Computed values

We ran a mean-field microkinetic model on RPBE//rev-vdW-DF2 (worse than guessing on published processes) on thermal ALD of PtSi on Si-terminated PtSi(011) (axes b < a < c) from Pt(MeCp)(CH3)3, then Si2Cl6, then H2 (doses: 10 Pa for 2 s then 100 Pa for 10 s then 100 Pa for 10 s, with 5 s purges) (remark: this model missed its lab check; growth from the precursor alone may be false; the model has no sink for the precursor's carbon, so any that stays limits growth; saturation is unsure, as dense layers rebuild the surface; no growth of PtSi; that may be false, as this functional puts deposition too far uphill) and found that its net Pt growth per cycle (400 °C) is 0.00 atoms/nm² and its net Si growth per cycle (400 °C) is 0.00 atoms/nm².